When InSbSe3 (Cmc21) is calculated with LAK (remark: doubtful: it includes the strain energy of another functional's geometry), the formation energy is -0.40 eV per atom.